Computed values

Within harmonic transition-state theory on optB88-vdW//rev-vdW-DF2, the reaction Zn(C2H5)2Cl* + WO2Cl* → WO2(C2H5)Cl* + Zn(C2H5)Cl* on W(110) (remark: the same calculation in rev-vdW-DF2 missed its lab check on barriers; a bond is so stretched that an adsorbate may be little more than its pieces; the barrier may be far too high, as the path may not begin at the reactant's lowest pose; the path may not begin at the reactant's pose; only an estimate, as no saddle converged; a reactant or product has no intact minimum) is found to have a log10(k<sub>f</sub>/s⁻¹) at 200 °C, per site at unit coverages of 10.0, a log10(k<sub>f</sub>/s⁻¹) at 300 °C, per site at unit coverages of 10.5 and a log10(k<sub>f</sub>/s⁻¹) at 400 °C, per site at unit coverages of 10.8.

Within r2SCAN molecular dynamics, the recoil ejection of Cl from the surface of pristine Al(111) after an uptake of 1.2 Cl atoms nm⁻² (outermost Cl atom with 1 Cl-Al bond to the surface, recoil along the outward surface normal, 0.83 nm² cell, 0 K) (remark: this method missed its lab check on differences between elements' cohesive energies; the fragment may still share charge with the slab where its flight was stopped; from the kinematics of one elastic head-on hit from behind, so not a sputtering threshold) is found to have a minimum incident He ion energy to reach the recoil threshold of 12.6 eV, a minimum incident Ne ion energy to reach the recoil threshold of 4.95 eV, a minimum incident Ar ion energy to reach the recoil threshold of 4.59 eV, a minimum incident Kr ion energy to reach the recoil threshold of 5.48 eV, a minimum incident Xe ion energy to reach the recoil threshold of 6.83 eV and an electron energy E<sub>e</sub> required to produce the threshold recoil in a head-on elastic collision of 69.2 keV.

HCO(ad) on an Ir(111) slab preloaded with 1.9 acac ligands per nm² (1.61 nm² cell, acac: acetylacetonate) was studied in rev-vdW-DF2 (remark: this method missed its lab check on clean surfaces), where its formation energy referenced to gas-phase CH<sub>4</sub>, H<sub>2</sub>O and H<sub>2</sub> equals 1.13 eV.

The Mg<sub>Zr</sub>–Mg<sub>Zr</sub> pair in monoclinic ZrO<sub>2</sub> (P2<sub>1</sub>/c) (charge -2, atom: Mg with 6 O at 2.06 to 2.34 Å, part of the defect) was studied in r2SCAN ΔSCF (remark: such values missed their lab check, which had only other elements; the frozen core may make Mg's shifts 10 to 20% too large), where its Mg 2p binding energy minus that of magnesium substituting for zirconium in charge state -2 equals 0.09 eV, its Mg 2p initial-state CLS vs. Mg_Zr (q = -2) equals 0.12 eV and its Mg 2p XPS shift due to final-state effects (referenced to magnesium substituting for zirconium in the -2 charge state) equals -0.03 eV.

Within DD-PBE0 on HSE06 geometries, the Al<sub>La</sub>–Zr<sub>La</sub> pair in hexagonal La<sub>2</sub>O<sub>3</sub> (P-3m1) (charge 0, spin 1/2, about Cs symmetry, nucleus: La with 7 O at 2.37 to 2.78 Å, 6.43 Å from the atom with the most spin, mean of 2 alike) (remark: hardly checked against measurements for such a metal; this charge is never the stable one; the isotropic part lacks core polarization) is found to have an A<sub>iso</sub>(¹³⁹La) of 8.18 MHz and an axial component T of the ¹³⁹La A-tensor (A∥ = a<sub>iso</sub> + 2T) of -0.14 MHz.

As<sub>Mg</sub> in ordered Mg<sub>0.75</sub>Cd<sub>0.25</sub>Te (P-43m) (ordered alloy) was studied in r2SCAN+rVV10 with HSE06 band edges, where its ZPL energy for hole capture by the 0 charge state equals 1.66 eV, its reorganisation energy λ for hole capture by a centre of charge 0 equals 0.84 eV, its ⟨ħω⟩ (h⁺ capture, initial q = 0) equals 15 meV, its HR factor S, lower limit (h⁺ capture, charge state 0) equals 56.3, its classical hole capture barrier from the configuration coordinate diagram (initial charge 0) equals 0.20 eV and its emission FWHM at room temperature for hole capture in charge state 0 equals 0.50 eV.

An O atom (bonded to 4 Zn; 3.41 Å from the defect) at an O vacancy (charge 0; the missing O was bonded to 1 In and 2 Zn; nearest metals Zn at 1.6 Å, Zn at 1.7 Å, In at 1.8 Å, Zn at 2.8 Å and In at 3.0 Å) in amorphous InGaZnO_x (In/Ga/Zn molar ratio 1/1/4) was studied in HSE06 on r2SCAN geometries (remark: such values missed their lab check; a learned potential made the glass), where its oxygen-17 quadrupolar coupling C_Q equals 1.86 MHz.

An O atom (bonded to 3 In and 1 Zn; 3.62 Å from the defect) at interstitial H (charge +1; as a hydroxyl; nearest metals Zn at 2.4 Å, In at 2.6 Å, In at 2.7 Å, In at 2.8 Å and In at 3.4 Å) in amorphous InGaZnO_x (In/Ga/Zn molar ratio 3/1/1) was studied in r²SCAN (remark: such values missed their lab check; a learned potential made the glass), where its oxygen-17 quadrupolar coupling C_Q equals -2.02 MHz and its quadrupole asymmetry parameter η equals 0.49.

Within r2SCAN+rVV10, a C atom (bonded to O and 3 C) of intact adsorbed tBuOH on bare Cu(111) slab (θ = 1.14 nm⁻²) is found to have a d(C–O) of 1.47 angstrom, a length of the shortest carbon–carbon bond of 1.51 angstrom, a longest C–C bond length of 1.52 angstrom and a perpendicular height above the outermost heavy atom of the adsorbate-free substrate of 3.4 angstrom.

Within RPBE, Cl diffusion in bulk Rh (remark: the same calculation in r2SCAN missed its lab check) is found to have an activation energy for diffusion (including any defect formation energy) of 2.60 eV.

The Al<sub>Si</sub>–F<sub>C</sub> pair in 4H-SiC (4H polytype, charge +1, spin 1/2, on the hexagonal site of Si and the quasi-cubic site of C, about Cs symmetry, nucleus: F with 1 Si at 1.77 Å and 1 Al at 1.95 Å, part of the defect, 2.48 Å from the atom with the most spin) was studied in PBEsol on HSE06 geometries (remark: this charge is never the stable one; in a test radical the isotropic part was over 25% off the all-electron value), where its ¹⁹F isotropic hfc constant equals 1603 MHz and its anisotropic hf coupling A<sub>aniso</sub> of ¹⁹F (A∥ = A<sub>iso</sub> + 2A_aniso) equals 57.6 MHz.

Within HSE, the La<sub>Zr</sub>–N<sub>O</sub> pair in ordered Hf<sub>0.5</sub>Zr<sub>0.5</sub>O<sub>2</sub> (Pc) (polar orthorhombic phase, Hf and Zr in alternate (001) planes, charge +1, spin 1/2, on the O site with 2 Hf and 2 Zr at a mean 2.19 Å, about C1 symmetry, nucleus: O with 2 Zr at 2.01 to 2.24 Å and 1 Hf at 2.10 Å, 2.63 Å from the atom with the most spin) is found to have an atomic p spin population ρ<sub>p</sub> (PAW sphere) of 0.020 electrons.

Within PBEsol ΔSCF on r2SCAN+rVV10 geometries, a C atom (bonded to H and 2 C; one of 5 alike) of intact adsorbed aniline on bare Ge(100), with buckled dimers (p(2×2)) (coverage 0.78 per nm²) (remark: not checked against measurements; less sure, as electrons probably drifted into a level that the hole pulls down) is found to have a C 1s XPS chemical shift vs. C bonded to H and 2 C in gaseous aniline, mean of 5 such atoms of -0.08 eV.

Ru<sub>Ti</sub> in rutile TiO<sub>2</sub> (charge +3, spin 1/2, about Cs symmetry, nucleus: O with 1 Ru at 1.74 Å and 2 Ti at 2.19 to 2.20 Å, 1.74 Å from the atom with the most spin) was studied in HSE, where its ¹⁷O principal hyperfine coupling constant (smallest in magnitude) equals 2.59 MHz, its ¹⁷O HFC principal value A<sub>ii</sub> (second largest in magnitude) equals -2.71 MHz, its ¹⁷O HFC principal value A<sub>ii</sub> (greatest in magnitude) equals -3.72 MHz and its core contribution to the ¹⁷O Fermi contact term equals 0.24 MHz.

Within rev-vdW-DF2, the band of the skeletal bend at C bonded to three C and Hf (mixed with the skeletal bend at CH bonded to two C and Hf; the higher in wavenumber of 2 such; 3 modes per cell) at the reacting site after the step N-H* + Hf(MeCp)2Me(OMe) → N-Hf(MeCp)2(OMe)* + CH4 on β-Si<sub>3</sub>N<sub>4</sub>(0001) (NH<sub>2</sub>: 6.0 nm⁻², NH: 6.0 nm⁻²) (cell area 1.5 nm²) (remark: not checked against measurements; the product may have lower forms) is found to have an out-of-plane IR intensity per cell of 2.3 km/mol.

an MFM capacitor at V = 0 (film: Pca21 Hf<sub>0.5</sub>Zr<sub>0.5</sub>O<sub>2</sub> (001), both electrodes: WN (0001) with W termination) (8 cation planes in the ordered alloy film, lattice mismatch taken up by straining the NiAs-type WN, sharp-interface monodomain model, polarization relative to the cubic fluorite parent) was studied in self-consistent HSE06 on r2SCAN+rVV10 geometries (remark: not checked against measurements; the electrode is strained by up to 7.2%; sensitive to spin; a hybrid is unreliable in the metal), where its E<sub>z</sub> in the film (+z along the out-of-plane polarization) equals 1.2 MV/cm.

One Ne atom in HfAl<sub>2</sub>O<sub>5</sub> in non-crystalline form (at one cell's bottleneck, in a ring of 4 Al, 1 Hf and 5 O atoms, centred 1.87 Å from the nearest atom of the undisturbed glass, closest contact Ne to O 2.19 Å, at the transition state) was studied in r2SCAN+rVV10 (remark: a learned potential made the glass; the top is approximate, as no saddle converged), where its Bader effective charge of neon equals -0.07 e, its maximum displacement magnitude among the glass matrix atoms equals 0.35 angstrom and its ΔE<sub>strain</sub> of the amorphous host equals 0.50 eV.

Within LAK on r2SCAN geometries, an O atom (bonded to 1 In and 2 Ga; 3.51 Å from the defect) at an O vacancy (charge +2; the missing O was bonded to 3 In; nearest metals In at 2.2 Å, In at 2.3 Å, In at 2.5 Å, In at 3.4 Å and In at 3.4 Å) in amorphous In-Ga oxide (In:Ga = 2:1) (remark: such values missed their lab check; a learned potential made the glass; the sign means little, as η is near 1) is found to have an oxygen-17 quadrupolar coupling C_Q of -4.40 MHz.

Within rev-vdW-DF2 with spin-orbit coupling, a bilayer of ZrSSe (S-Zr-Se from the bottom) on ZrSSe (Se-Zr-S from the bottom) in AcB CaB stacking (stacking sequence read from the bottom up, capital letters denote anions) (remark: not checked against measurements) is found to have a zone-center VBM energy with the top-side vacuum level set to zero of -5.882 eV, a layer-resolved VBM weight (layer 1, numbered bottom to top) of 39 %, a layer-resolved VBM weight (layer 2, numbered bottom to top) of 61 %, an E<sub>CBM</sub> at M w.r.t. the vacuum above the top surface of -5.399 eV, a CBM weight on layer 1 from the bottom of 76 % and a CBM weight on layer 2 from the bottom of 24 %.

Within r2SCAN+rVV10, the band of the Al-O stretch of O bonded to Al and Mo (mixed with the Mo-O stretch of O bonded to Al and Mo; one mode per cell) at the reacting site after the step MoO2Cl2 → MoO2Cl* + Cl* on uncovered AlN(10-10) (cell area 0.9 nm²) (remark: the product may have lower forms) is found to have a harmonic frequency of 668 cm-1.

Within HSE, the Cd<sub>Ga</sub>–Zn<sub>Ga</sub> pair in cubic GaP (most favourable atomic arrangement for each defect charge) (remark: not checked against measurements) is found to have an E(0/−) - E<sub>VBM</sub> of 0.06 eV, a pressure coefficient of ε(0/-1) − E<sub>V</sub> of 2 meV/GPa and a pressure coefficient of the depth of the (0/-1) charge transition level below the conduction band edge of -22 meV/GPa.

Within ωB97M-V/SMD//B3LYP-D4, the aqueous cleavage of the Hf-O bond of Hf(OH)3-OZr(OH)3 (a cluster model of doped or mixed HfO2) by acid hydrolysis with H3O⁺ (3 further explicit waters, etchant at 1 mol/L, hydrolysis) (remark: this method missed its lab check; includes the metal's uptake of water; the metal may hold too few waters; forms with a further bridge, which can be much lower, were left out) is found to have a Gibbs energy change ΔG for forming the prereaction complex from the separated reactants at 25 °C of -130.2 kJ mol⁻¹ and a G(TS) − ΣG(isolated reactants) for Hf–O bond cleavage at 25 °C of -62.4 kJ mol⁻¹.

Within r²SCAN, a Ga atom (bonded to 4 O; 2.75 Å from the defect) at an O vacancy holding two H (charge 0; as two H on metals; the missing O was bonded to 2 In and 2 Zn; nearest metals In at 2.0 Å, Zn at 2.0 Å, Zn at 2.2 Å, In at 2.7 Å and Ga at 3.3 Å) in a-InGaZnO<sub>4</sub> (cooling rate 3 K/ps) (remark: not checked against measurements; a learned potential made the glass; with the core hole its sign may differ) is found to have an initial-state Ga 1s core-level binding energy shift relative to the Ga average in the defect-free film of 0.18 eV and an initial-state contribution to the Ga 1s binding energy shift, referenced to the same atom with no defect present of -0.04 eV.

Within HSE06 ΔSCF on r2SCAN+rVV10 geometries, a surface O atom (bonded to 3 Hf, and to Si of the adsorbate; 1.0 Å below the adsorbate-free surface's top heavy atom) beside reacted SiBr4 (split into Br3Si (on Hf and O) and Br (on Hf)) on monoclinic HfO<sub>2</sub>(-111) hydroxylated to 2.3 bridged and 2.3 terminal OH groups/nm² (θ = 0.76 nm⁻²) (remark: its lab check passed, but had no case like this; other products may be lower) is found to have an O 1s binding energy (referenced to the vacuum level of the adsorbate-free surface, calibrated to one measured line) of 536.14 eV and an O 1s core-level shift with respect to the substrate line of 0.94 eV.

Within HSE, the Al<sub>Si</sub>–F<sub>O</sub> pair in sinoite (Si<sub>2</sub>N<sub>2</sub>O) (charge -1, spin 1/2, about C1 symmetry, nucleus: N with 2 Si at 1.69 to 1.70 Å and 1 Al at 1.87 Å, 3.72 Å from the atom with the most spin) (remark: this charge is never the stable one) is found to have a smallest-magnitude principal value of the ¹⁴N hyperfine tensor of 16.0 MHz, a ¹⁴N HFC principal value A<sub>ii</sub> (second largest in magnitude) of 16.1 MHz, a ¹⁴N HFC tensor principal value of greatest magnitude of 20.6 MHz and a part of the ¹⁴N hyperfine constant a<sub>iso</sub> due to core-electron spin polarization of -1.06 MHz.

Within ωB97M-V/SMD//B3LYP-D4, the reaction in which HF cleaves the B–O bond of the borosilicate glass model fragment B(OH)<sub>2</sub>-OSi(OH)<sub>3</sub> in an aqueous medium (6 additional explicit water molecules, 1 M etchant, associative mechanism) (remark: this method missed its lab check) is found to have an electronic energy of the pre-reaction complex with respect to the separated reactants of -58.7 kJ mol⁻¹, a ΔE<sub>el</sub>(separated reactants → TS1, B–F formation + H transfer) of -41.8 kJ mol⁻¹, an electronic energy of adduct IM1 with respect to the separated reactants of -71.1 kJ mol⁻¹, a ΔE(TS2, H transfer) relative to separated reactants of -46.1 kJ mol⁻¹, a relative electronic energy of the second intermediate (adduct, separated reactants set to zero) of -54.0 kJ mol⁻¹ and an electronic energy of TS3 (B-O bond cleavage) relative to the separated reactants of -45.2 kJ mol⁻¹.

Within RPBE on r2SCAN geometries, Au migration by the interstitial mechanism in W2C (P-31m) (remark: not checked against measurements) is found to have a migration barrier within the (001) plane of 1.36 eV, a 3D migration barrier of 2.48 eV and a solution energy at the highest saddle point, relative to bulk Au of 7.41 eV.

Within DFT-LDA, a 3-layer stack of α-In2Se3-type In2S3 (fourfold side down) in AbBcA BcCaB CaAbC stacking (sites lettered from the bottom, anions in capitals) (remark: not checked against measurements; rough, as the gap is nearly or fully closed) is found to have a valence-band maximum (VBM) vs. vacuum above the slab of -7.175 eV and a conduction band minimum relative to the top vacuum level of -7.218 eV.

Within HISS + transition-state theory with a kT/h prefactor, a three-coordinated Si dangling-bond site (all three neighbours O) near the interface of SiO<sub>2</sub> on a Si(001) substrate, interface model 2 (2.6 Å into the amorphous SiO2 from interface 1, total charge 0, reaction: Si• + H2O → Si-OH + H) (remark: one path at one site in one model; the bonds that change differ from those named; the products have a lower arrangement; not checked against measurements) is found to have a log10(k<sub>rev</sub>/s⁻¹) with zero-point energy correction at 125 °C of -2.7 and a log10(k<sub>rev</sub>/s⁻¹) with zero-point energy correction at 400 °C of 3.9.

Within PBEsol on HSE06 geometries, the Bi<sub>Si</sub>–N<sub>i</sub> pair in diamond cubic Si (charge +1, spin 1/2, about Cs symmetry, nucleus: Si with 3 Si at 2.34 Å and 1 Bi at 2.71 Å, 6.0 Å from the atom with the most spin) (remark: sensitive to the k-mesh) is found to have an atomic spin population (Voronoi partitioning) of 0.132 electrons.

Within DFT-LDA, a parallel bilayer of WSi2N4 in AbBcBbA AbBcBbA stacking (in-plane lattice strained +4% along both axes, site letters run upward, cations lowercase and anions uppercase) (remark: not checked against measurements) is found to have a relative stacking energy (reference: AbBcBbA BcCaCcB) of 58.53 meV per unit cell and a vertical distance between the nearest atomic planes of adjacent layers of 3.719 angstrom.

Within r2SCAN+rVV10, polar orthorhombic (Pca21) ZrO<sub>2</sub> with Sc on 12.5% of the cation sites and compensating vacancies on 3.12% of the O sites (uniform switching through the tetragonal structure, (111) film, ε<sub>biax</sub> = 0%, one quasirandom Zr<sub>28</sub>Sc<sub>4</sub>O<sub>62</sub> cell) (remark: this method missed its lab check; the polar phase is strongly distorted; real films switch at far lower fields) is found to have a homogeneous-switching coercive field from the path's steepest slope, forward of 5.7 MV/cm and a backward-switching intrinsic E<sub>c</sub>, from the steepest gradient of the energy–polarization path of 4.9 MV/cm.